DFT results

Compound	Space group	Case	Method	Ionization potential [eV]
CMgSSn	R3m	(112̄0) face, 3.8 Å film	DFT-PBEsol	5.27
monoclinic gallium oxide	-	(100) face, 17.9 Å film	optB88-vdW	7.27